Calculated properties

CrNpCl6 (space group C2/m)
functional: r²SCAN+U+rVV10 shifted to the HSE06 gap
RI at 589 nm: 1.37

Cu(O2)F2 (space group C2/m)
functional: r²SCAN+rVV10 shifted to the HSE06 gap
n(589 nm) at 42° from the a axis: 1.41
refractive index at 589 nm nearly normal to the ac plane: 1.55
refractive index (589 nm, 45° from c): 1.62

ZnVSF5 (space group P-1)
functional: r²SCAN+U shifted to the HSE06 gap
RI at 589 nm: 1.25
direct contribution to the absorption coefficient at 589 nm: 1.4 per μm

monoclinic perovskite LaVO3
functional: r²SCAN+U shifted to the HSE06 gap
RI at 589 nm (along c): 2.26
index of refraction for b-polarized light (589 nm): 2.26
real part of the refractive index for E ∥ a at 589 nm: 2.65

Rb2CoCrS4 (space group Fddd)
functional: r²SCAN+rVV10 shifted to the HSE06 gap
real part of the refractive index for E ∥ a at 589 nm: 3.58
index of refraction for b-polarized light (589 nm): 2.24
RI at 589 nm (along c): 2.35

Ca6N3Se (space group P21/m)
functional: r²SCAN shifted to the HSE06 gap
n(589 nm) at 25° from the a axis: 2.16
refractive index (589 nm, 38° from c): 2.60
index of refraction for b-polarized light (589 nm): 2.65

Y2BiNpO8 (space group Cmmm)
functional: r²SCAN shifted to the HSE06 gap
RI at 589 nm: 1.63

Au3O2(CO3)2 (space group P21/c)
functional: r²SCAN shifted to the HSE06 gap
RI at 589 nm: 1.48

K4AgBr6 (space group P4/mnc)
functional: r²SCAN+rVV10 shifted to the HSE06 gap
RI at 589 nm: 0.80

CaFe3Si2O8(OH) (space group Pnma)
functional: r²SCAN+U shifted to the HSE06 gap
RI at 589 nm: 1.38
observed: refractive index 1.883 (ilvaite, at 589 nm, greatest principal value)

CaWBO5 (space group C2/c)
functional: r²SCAN+U shifted to the HSE06 gap
RI at 589 nm: 2.23

HoVO3 (space group P21/c)
functional: r²SCAN+U shifted to the HSE06 gap
index of refraction for b-polarized light (589 nm): 2.17
refractive index (589 nm, 4° from c): 2.18
principal refractive index at 589 nm (axis close to the bc-plane normal): 2.33